* amorphous TaB2, without spin, neighbours within 0.45 Å of the summed covalent radii: r2SCAN (remark: a learned potential made the glass) mean d(B-B) 1.78 Å, average B–Ta bond length 2.45 Å, mean d(Ta-Ta) 3.17 Å